Calculated properties

Ta₄MoSe₁₀ in Cm, Bi incorporated on the Ta sublattice (BiTa) (site 3 of 4), 1/12 substitution; rev-vdW-DF2; density of states within about 0.4 eV of the Fermi level 0.509 states/eV per atom
beta′-Mg₉Si₅, Ru incorporated on the Si sublattice (RuSi) (site 1 of 3), 1/10 substitution; TM; density of states within about 0.4 eV of the Fermi level 0.314 states/eV per atom
Ni2AgIn in P-6m2, Zn substituting for In (9-fold site), 1 in 9; DFT-r2SCAN; density of states within about 0.4 eV of the Fermi level 0.919 states/eV per atom
La₂Ni₃CuAs₄ in P4̄m2, Pt incorporated on the Cu sublattice (PtCu), 1/4 substitution; DFT-PBEsol; density of states within about 0.4 eV of the Fermi level 0.401 states/eV per atom
ScPdAg in Cmcm, neutral Ag-on-Pd antisite, 36-atom cell; r2SCAN+SOC; density of states within about 0.4 eV of the Fermi level 0.462 states/eV per atom
LaMnOTe₂ in C2/m, I incorporated on the Te sublattice (ITe) (3-fold site), 1/12 substitution; DFT-r2SCAN (remark: not the ground state); density of states within about 0.4 eV of the Fermi level 0.213 states/eV per atom; net spin moment of the cell 25.67 μB; largest spin moment on one atom 4.180 μB
MgScZnIn in F4̄3m; MS0; density of states within about 0.4 eV of the Fermi level 0.390 states/eV per atom
ordered Ta₀.₅Nb₀.₅W₃ in Cmmm; DFT-PBEsol; density of states within about 0.4 eV of the Fermi level 0.417 states/eV per atom
TaRe₃S₄Te₄ in R3m; AM05; density of states within about 0.4 eV of the Fermi level 0.419 states/eV per atom
NbCrCo in Amm2, neutral vacancy on the Cr sublattice (VCr) (site 2 of 3), 36-atom simulation cell; HISS; density of states within about 0.4 eV of the Fermi level 0.698 states/eV per atom
TiVW₄N₆ in Pm, neutral vacancy on the N sublattice (v(N)) (site 1 of 6), 24-atom simulation cell; DFT-r2SCAN; density of states within about 0.4 eV of the Fermi level 0.313 states/eV per atom
Nb₂CoIr₅ in I4/mmm; r2SCAN+rVV10; density of states within about 0.4 eV of the Fermi level 0.466 states/eV per atom; energy of mixing from NbIr3 and NbCo3 in the Pm-3m structure 11.95 meV/atom
Zr₂BiAs in P6₃/mmc; BEEF-vdW; density of states within about 0.4 eV of the Fermi level 0.363 states/eV per atom
ScRhAu₂ in I4/mmm, Zr incorporated on the Sc sublattice (ZrSc), 1/9 substitution; SOGGA; density of states within about 0.4 eV of the Fermi level 0.440 states/eV per atom
La₄AsPSe₂ in C2; HISS; density of states within about 0.4 eV of the Fermi level 0.316 states/eV per atom
Pt₃B in P6₃22; rSCAN; density of states within about 0.4 eV of the Fermi level 0.384 states/eV per atom
Ti3Ge in I4/mmm; DFT-HSE06; density of states within about 0.4 eV of the Fermi level 0.681 states/eV per atom
YNiIn in P31m, Sc incorporated on the Y sublattice (ScY), 1/9 substitution; DFT-HSE06; density of states within about 0.4 eV of the Fermi level 0.522 states/eV per atom
ZrMnFeP₂ in I4̄m2; DFT (LDA); density of states within about 0.4 eV of the Fermi level 0.662 states/eV per atom
Ir3Ni in P-6m2; DFT-HSE06; density of states within about 0.4 eV of the Fermi level 0.900 states/eV per atom
Ba₂AgAuSb₂ in P6̄m2, neutral Ag antisite on the Ba site (AgBa), 24-atom simulation cell; OFR2; density of states within about 0.4 eV of the Fermi level 0.184 states/eV per atom
Zr6MoAg in C2/m, Re substituting for Mo, 1 in 4; DFT-PBEsol; density of states within about 0.4 eV of the Fermi level 1.024 states/eV per atom
TaSi₂ in P3₁12, Bi incorporated on the Ta sublattice (BiTa), 1/9 substitution; r2SCAN-L; density of states within about 0.4 eV of the Fermi level 0.317 states/eV per atom
Pd₂CuSn in P4/mmm, neutral vacancy on the Sn sublattice (VSn), 32-atom simulation cell; optB88-vdW (remark: doubtful: the average over energy may be far from the value at the Fermi level itself, and can even change the other way); density of states within about 0.4 eV of the Fermi level 0.340 states/eV per atom